Simulation summary

Within HISS, N occupying the oxygen site in a-InGaZnO4 (first shell of the O site before the defect is introduced: Zn at 1.91 Å, In at 2.16, 2.16 and 2.29 Å) (remark: a learned potential made the glass; not checked against measurements, and a related check on crystals missed; a single hole may be bound too weakly; one site in one model) is found to have an effective correlation energy U of 0.59 eV.

Within HSE06 ΔSCF on r²SCAN+rVV10 geometries, a surface Hf atom (bonded to 6 O, and to O of the adsorbate; 1.5 Å below the adsorbate-free surface's top heavy atom) beside intact adsorbed AlMe2(OiPr) on OH-terminated m-HfO2(-111) (terminal OH: 2.3 nm⁻², bridging OH: 2.3 nm⁻²) (0.76 nm⁻² coverage) (remark: its lab check passed, but had no case like this; less sure for a transition metal in a compound) is found to have a XPS chemical shift of Hf 4f7/2 from the substrate component of 0.16 eV.

A Si atom (in C4H10OSi; bonded to O and C, and to 2 O of the surface) of the adsorbed product of the step O-H* + O-Si(nPr)(OMe)2* → (O)2Si(nPr)(OMe)* + MeOH (earlier: Si(nPr)(OMe)3 binds at O-H and loses OMe as MeOH) on amorphous SiO2 with a surface OH density of 4.1 nm⁻² (0.69 nm⁻² coverage) was studied in r²SCAN ΔSCF on r²SCAN+rVV10 geometries (remark: its lab check passed, but had no case like this; one small patch, and a learned potential made the glass; the surface is metastable, as it has a lower form; the product may have lower forms), where its silicon 2p3/2 ionisation energy referred to the adsorbate-free surface's vacuum level after calibration against a single measured line equals 108.14 eV, its XPS chemical shift of Si 2p3/2 from the substrate component equals -0.72 eV, its Si 2p3/2 initial-state shift vs. the substrate line equals -0.68 eV and its Si 2p3/2 final-state shift vs. the substrate line equals -0.04 eV.

Within PBEsol on HSE06 geometries, a pair made of an interstitial Fe atom and substitutional Ge in c-silicon (charge +1, spin 3/2, about Cs symmetry, nucleus: Si with 4 Si at 2.33 to 2.35 Å, 4.8 Å from the atom with the most spin) is found to have a net spin within the atom's Voronoi cell of 0.025 electrons.

Within r²SCAN+rVV10, the reaction Hf(OtBu)4 → Hf(OtBu)3* + OtBu* (Hf(OtBu)4 = tetrakis(tert-butoxo)hafnium) at a full inhibitor layer of aniline (bound by aniline → C6H6N* + ½ H2; 1.9 per nm²) on bare ruthenium(0001) (1.57 nm² surface unit cell) is found to have a transition-state Hf–O distance (reacting atoms) of 2.99 angstrom and a transition-state O–Ru distance (reacting atoms) of 2.24 angstrom.